Computed values

CuHfTiS<sub>4</sub> [Imma, No. 74]
functional: DFT (r2SCAN)
Pugh's ratio B/G: 2.32
longitudinal sound velocity: 5.19 km s⁻¹
transverse elastic wave velocity v<sub>t</sub>: 2.72 km s⁻¹
Debye sound velocity v<sub>D</sub>: 3.04 km s⁻¹
Θ<sub>D</sub>: 340 K
κ<sub>ph</sub>,min: 0.83 W/(m·K)

CdSbS<sub>2</sub>Cl [Pnma, No. 62]
functional: DFT (r2SCAN)
Pugh's ratio B/G: 2.03
longitudinal sound velocity: 3.59 km s⁻¹
transverse elastic wave velocity v<sub>t</sub>: 1.96 km s⁻¹
Debye sound velocity v<sub>D</sub>: 2.19 km s⁻¹
Θ<sub>D</sub>: 226 K
κ<sub>ph</sub>,min: 0.50 W/(m·K)